Computed values

Within SevenNet-0 (machine-learned potential), ordered W0.5Mo0.5O3 in #4 (uniaxial strain ε = +1.5% along [100]) is found to have a volume of 15 Å³ per atom.

ordered In0.5Ga0.5S in #187 was studied in PBE+D3(BJ), where its lowest optical phonon at the zone centre (negative if imaginary) equals 21.24 cm⁻¹.

Within GGA-PBE, Cu2NiCo in #156 (biaxially strained by -2.4% in the (0001) plane) is found to have a net moment of 0.4 μB per atom.

omeiite (OsAs2) in Pnnm was studied in PET-MAD-S 1.6 (machine-learned potential), where its shear modulus (Hill average) equals 134.1 GPa and its Young's modulus (Hill average) equals 315.3 GPa.

Within GGA-PBE, HgMgNF in #156 (remark: without LO-TO splitting) is found to have a top optical phonon of 537 cm⁻¹.

CoTi in #221 (P = 12 GPa) was studied in GGA-PBEsol (remark: doubtful), where its density of states within about 0.2 eV of the Fermi level equals 1.160 states/eV per atom, its largest spin moment on one atom equals 0.521 μB and its Drude plasma energy (mean over directions) equals 5.964 eV.

Sn6LaCa in #123 was studied in GGA-PBEsol, where its energy of formation equals -0.6 eV per atom.

Within GGA-PBE, WGePt in #107 is found to have a density of 15.50 g/cm³, a mean distance to the nearest neighbour of 2.624 Å, a lattice constant a of 3.499 Å, a lattice constant c of 7.900 Å and a mean distance from the Pt site to its 10 nearest neighbours of 2.769 Å.

Experimentally, unstrained PbTe (rock salt, Fm-3m) has a band gap of 0.31 eV (300 K). Within GGA-PBE, rock-salt PbTe in #225 (uniaxial strain ε = +2% along [001]) is found to have a calculated band gap of 0.8 eV.

Within GGA-PBE, WMgCd2O6 in #87 (remark: doubtful) is found to have a hole mass (harmonic mean over directions) of 3.564 m_e.

SrCaZr2O6 in I-42m (+2% uniaxial strain along [001]) was studied in rigid-ion Morse (force field), where its energy relative to the unstrained cell equals 6.543 meV/atom and its uniaxial stress, positive in tension equals 7.385 GPa.

RuAuAg2 in Pmm2 was studied in LDA, where its density of states within about 0.2 eV of the Fermi level equals 0.738 states/eV per atom and its mean Fermi velocity equals 3.528 10⁵ m/s.

Cd3SSe2 in I4/mmm was studied in optB88-vdW, where its volume equals 22 Å³ per atom.

Within LDA, MnVP2 in P-3m1 is found to have a net moment of 0.3 μB per atom.

MoSi3C4 in P3m1 was studied in MACE-MPA-0 (machine-learned potential), where its shear modulus (Hill average) equals 102.8 GPa, its Young's modulus (Hill average) equals 260.5 GPa, its elastic constant C11 equals 343.7 GPa, its elastic constant C12 equals 98.80 GPa, its elastic constant C13 equals 105.1 GPa and its elastic constant C33 equals 378.9 GPa.

Measurements on In0.5Ga0.5As (alloy, F-43m) find a band gap of 0.72 eV (polycrystal, 300 K, direct, n = 5e16 to 2.5e18 cm-3, photoconductivity). ordered In0.5Ga0.5As in #156 was studied in r²SCAN+rVV10 (remark: doubtful: the gap is so narrow that the bands may be crossed or inverted), where its calculated smallest direct gap equals 0.057 eV.

Within GGA-PBE, Zr2HfGeO8 in #115 (P = 16 GPa) is found to have a lattice constant a of 3.478 Å, a lattice constant c of 10.30 Å, a density of 7.482 g/cm³, a mean distance to the nearest neighbour of 2.000 Å and a mean distance from the Ge site to its 4 nearest neighbours of 1.953 Å.

Within PBE+U, CrAg3Cs2O4 in #72 is found to have a largest spin moment on one atom of 2.030 μB.

In3NiPd in #156 (under uniaxial strain of +1.5% in the [11-20] direction, other dimensions fixed) was studied in GGA-PBE, where its density of states within about 0.2 eV of the Fermi level equals 0.339 states/eV per atom, its energy relative to the unstrained cell equals 1.835 meV/atom and its uniaxial stress, positive in tension equals 1.907 GPa.

CuCo4Ru in #12 (uniaxial strain ε = -1.2% along [100]) was studied in GGA-PBE, where its net moment equals 1.0 μB per atom.

Cu7InO4 in #10 was studied in r²SCAN, where its volume equals 14 Å³ per atom.

SnCdFe3 in #160 was studied in GGA-PBE, where its lattice constant a equals 5.297 Å, its lattice constant c equals 19.90 Å, its density equals 8.211 g/cm³, its mean distance to the nearest neighbour equals 2.574 Å, its shortest distance from Sn to its first shell of neighbours equals 2.663 Å and its longest distance from Sn to its first shell of neighbours equals 3.061 Å.

SnNi2Au in #225 was studied in SevenNet-l3i5 (machine-learned potential), where its volume equals 15 Å³ per atom.

ordered In0.375Al0.625Sb in #8 (biaxially strained by +3% in the (010) plane) was studied in CHGNet 0.3.0 (machine-learned potential), where its energy relative to the unstrained cell equals 4.958 meV/atom and its mean in-plane stress, positive in tension equals 0.879 GPa.